With r²SCAN ΔSCF, we obtain for a Zn atom (neighbours O at 1.93, 1.93 and 2.06 Å; H at 1.74 Å; nearest metal Zn at 2.76 Å; 1.74 Å from the defect) at interstitial H (charge -1; as H on metal; nearest metals Zn at 1.7 Å, Zn at 1.8 Å, Zn at 2.3 Å, Zn at 2.4 Å and Zn at 2.7 Å) in amorphous gallium zinc oxide with an atomic Ga:Zn ratio of 1:1 (remark: not checked against measurements; a learned potential made the glass; usually not the lowest form at this charge; includes a lasting rearrangement of the glass; without the cell's charged background, about 0.2 eV higher per unit of positive charge) a Zn 2p chemical shift in binding energy, referenced to the average of all Zn sites in the defect-free film of 0.08 eV.